baddeleyite-type HfO₂, H-Ba pair (Hᵢ–Ba_Hf), charge -3, C1 symmetry, local vibrational mode: the 3rd highest of 3 / DFT (r2SCAN) (remark: may depend on the cell's size and k-points) / proportion of the vibrational mode's kinetic energy localised on the hydrogen of the defect 0.80 / fraction of the mode's kinetic energy on one O atom 2.28 Å from the defect H atom 0.09 / fraction of the mode's kinetic energy on one O atom 2.23 Å from the defect H atom 0.04
a-InGaZnO₄ at a low density of 4.75 g/cm³, O atom (bonded to 2 In and 1 Zn at 2.03 to 2.13 Å), defect-free, quenched sample 5 / DFT (r2SCAN) (remark: such values missed their lab check; a learned potential made the glass) / ¹⁷O QCC (C_Q) 4.00 MHz / EFG asymmetry parameter η 0.55
amorphous indium gallium zinc oxide with an atomic ratio of In:Ga:Zn = 10:1:1, O atom (bonded to 3 In; 2.48 Å from the defect) at interstitial H (charge -1; as H on metal; nearest metals In at 2.0 Å, In at 2.0 Å, In at 2.5 Å, In at 3.0 Å and Zn at 3.1 Å) / DFT (r2SCAN) (remark: not checked against measurements; a learned potential made the glass; usually not the lowest form at this charge; without the cell's charged background, about 0.2 eV higher per unit of positive charge; with the core hole its sign may differ) / initial-state ΔBE(O 1s) vs. the O mean in the defect-free film -0.32 eV / O 1s binding energy shift in the initial-state approximation, relative to the same atom without the defect -0.34 eV
hydroxylated α-cristobalite SiO₂(101) with 4.9 single silanols per nm², after adsorption of 0.6 HF per nm², 1.63 nm² cell / r2SCAN+rVV10 / mean QTAIM (Bader) atomic charge in the starting surface, surface Si subsequently bonded to 1 added F 3.35 e / mean Bader charge of surface Si bonded to 1 added F, after modification 3.37 e / initial mean bond distance to back-bonded O neighbors, intact bonds, for surface Si that takes up 1 added F 1.617 Å / mean bond distance from surface Si carrying 1 added F to its back-bonded O neighbors, intact bonds, after modification 1.604 Å
Rh in Fm-3m, under a constant hydrostatic pressure of 8 GPa, in tension along [111], other stresses relaxed, stress and strain counted from the hydrostatic state / DFT (r2SCAN) (remark: run without spin, though a magnetic state lies lower at the highest stress) / lateral strain normal to both the tensile axis and [1-10] at 1% elongation -0.2 % / lateral strain normal to both the tensile axis and [1-10] at 2.5% elongation -0.5 % / lateral strain normal to both the tensile axis and [1-10] at 5% elongation -0.9 % / lateral strain normal to both the tensile axis and [1-10] at 7.5% elongation -1.3 %
Ge(111), with one H on each top Ge atom, etch step (*Ge)3GeF + HCl(g) → (*Ge)2GeClF + *GeH (HCl breaking the Ge-Ge back bond), 1.25 nm² cell / RPBE//r2SCAN+rVV10 (remark: not checked against measurements) / adsorption energy of the pre-reaction complex (negative if exothermic) -0.07 eV / ΔE (separated reactants → product) 0.78 eV
hydroxyl-terminated α-Al₂O₃(0001) at a bridging OH coverage of 15.3 nm⁻², Cl atom (bonded to Si; accepting 2 H bonds from O; one of 2 alike) of intact adsorbed SiH2Cl2, coverage 0.73 per nm² / r2SCAN+rVV10 (remark: a bond of the surface opens) / bonded Cl–Si distance 2.30 Å / closest H···acceptor contact distance in hydrogen bonds received from O–H groups 2.15 Å / height above the topmost non-hydrogen atom of the adsorbate-free surface 2.7 Å
gaseous CoCl(CO)⁻, doublet, anion of: carbonylchlorocobalt / ωB97X-D3(BJ) / Co partial atomic charge (Hirshfeld) -0.17 e / Cl partial atomic charge (Hirshfeld) -0.46 e / Hirshfeld (stockholder) charge of bound CO -0.37 e / integrated spin density on the Co atom (Hirshfeld partitioning) 1.33 / integrated spin density on the Cl atom (Hirshfeld partitioning) 0.02 / Hirshfeld spin population on the carbonyl ligand -0.34